According to RPBE on rescaled r²SCAN geometries, the bound N–vacancy pair, with the vacancy on the Ti site, in Al3Ti (I4/mmm) (N coordinated by 4 Al and 1 Ti) (remark: not checked against measurements) has a binding energy of interstitial nitrogen to the vacancy excluding ZPE (positive for attraction) of 0.11 eV and a vacancy trap binding energy for the nitrogen interstitial (attraction positive, r2SCAN ZPVE included) of 0.12 eV.
At the PBEsol on rescaled r²SCAN geometries level, the bound N–vacancy pair, with the vacancy on the Cu site, in Al2Cu (I4/mcm) (N coordinated by 4 Al) (remark: not checked against measurements) shows a binding energy of interstitial nitrogen to the vacancy excluding ZPE (positive for attraction) of 0.21 eV and a vacancy trap binding energy for the nitrogen interstitial (attraction positive, r2SCAN ZPVE included) of 0.21 eV.
According to RPBE on rescaled r²SCAN geometries, N at a vacancy trap site in Rh (Fm-3m) (N coordinated by 5 Rh) (remark: not checked against measurements) has a binding energy of interstitial nitrogen to the vacancy excluding ZPE (positive for attraction) of 0.83 eV and a vacancy trap binding energy for the nitrogen interstitial (attraction positive, r2SCAN ZPVE included) of 0.82 eV.
At the DFT (r2SCAN) level, N at a vacancy trap site in Al (Fm-3m) (N coordinated by 4 Al) (remark: not checked against measurements; a site further from the vacancy may bind it more) shows a binding energy of interstitial nitrogen to the vacancy excluding ZPE (positive for attraction) of 0.00 eV and a ZPE-corrected binding energy of interstitial nitrogen to the vacancy (positive for attraction) of 0.00 eV.